Computed values

* half-Heusler TmNiSb (110)/tetragonal AgAlSe2 (101) interface: r2SCAN+rVV10 with HSE06 band edges (remark: 4f levels left out) valence offset (film less substrate) 1.43 eV, conduction offset (film less substrate) -0.50 eV
* P63mc AlN(10-10) on P-3m1 SrZn2P2(10-11): r2SCAN+rVV10 with HSE06 band edges valence offset (film less substrate) -2.38 eV, conduction offset (film less substrate) 1.82 eV
* I-42d CuAlSe2(110) on P-4m2 AlInP2(100) [zincblende (110)]: r2SCAN+rVV10 with dielectric-dependent hybrid r2SCAN band edges (remark: not checked against measurements) valence offset (film less substrate) -0.05 eV, conduction offset (film less substrate) 0.13 eV
* orthorhombic ZnSb (010)/hexagonal Ba4Ta2O9 (10-10) interface: r2SCAN+rVV10 with HSE06 band edges valence offset (film less substrate) 1.77 eV, conduction offset (film less substrate) -3.16 eV
* tetragonal BaWO4 (001)/orthorhombic SiS2 (010) interface: r2SCAN+rVV10 with HSE06 band edges valence offset (film less substrate) -0.96 eV, conduction offset (film less substrate) 1.38 eV
* tetragonal MgF2 (100)/tetragonal LaOCl (001) interface: r2SCAN+rVV10 with HSE06 band edges valence offset (film less substrate) -3.38 eV, conduction offset (film less substrate) 0.65 eV
* Fm-3m RbI(110) on I-43d Bi4Si3O12(110): r2SCAN+rVV10 with HSE06 band edges valence offset (film less substrate) 0.55 eV
* orthorhombic PbBr2 (001)/monoclinic GaTe (20-1) interface: r2SCAN+rVV10 with HSE06 band edges valence offset (film less substrate) -1.73 eV
* orthorhombic Sb2S3 (100)/orthorhombic SrH2 (100) interface: r2SCAN+rVV10 with HSE06 band edges valence offset (film less substrate) 0.64 eV, conduction offset (film less substrate) -1.78 eV
* chalcopyrite AgAlTe2 (101)/tetragonal AgInSe2 (101) interface, coincidence cell 2: r2SCAN+rVV10 (remark: not checked against measurements) valence offset (film less substrate) 0.36 eV, conduction offset (film less substrate) 1.59 eV
* cubic CeO2 (110)/double perovskite Ca3WO6 (010) interface: r2SCAN+rVV10 with HSE06 band edges valence offset (film less substrate) -0.19 eV, conduction offset (film less substrate) -1.33 eV
* I-42d CuPN2(110) on Fm-3m LiI(110): r2SCAN+rVV10 with HSE06 band edges valence offset (film less substrate) 0.13 eV, conduction offset (film less substrate) -1.55 eV